First-principles data

With r2SCAN, we obtain for a Ga atom (bonded to 5 O; 3.92 Å from the defect) (the lower in shift of 2 such) at interstitial H (charge -1; as H on metal; nearest metals Ga at 1.7 Å, Zn at 1.9 Å, Ga at 2.4 Å, Ga at 2.6 Å and Ga at 3.2 Å) in amorphous InGaZnO4 (cooled at 3 K/ps) (remark: not checked against measurements; a learned potential made the glass; usually not the lowest form at this charge; without the cell's charged background, about 0.2 eV higher per unit of positive charge; with the core hole its sign may differ) an initial-state contribution to the Ga 1s binding energy shift from the average over Ga atoms in the defect-free film of -0.49 eV and a Ga 1s binding energy shift in the initial-state approximation, relative to the same atom without the defect of -0.36 eV.
With r2SCAN, we obtain for a Ga atom (bonded to 5 O; 3.73 Å from the defect) at interstitial H (charge -1; as H on metal; nearest metals Ga at 1.6 Å, Ga at 2.3 Å, Ga at 2.6 Å, Ga at 2.7 Å and Ga at 3.1 Å) in glassy Ga2O3 (remark: not checked against measurements; a learned potential made the glass; usually not the lowest form at this charge; includes a lasting rearrangement of the glass; without the cell's charged background, about 0.2 eV higher per unit of positive charge; with the core hole its sign may differ) an initial-state contribution to the Ga 1s binding energy shift from the average over Ga atoms in the defect-free film of -0.06 eV and a Ga 1s binding energy shift in the initial-state approximation, relative to the same atom without the defect of -0.04 eV.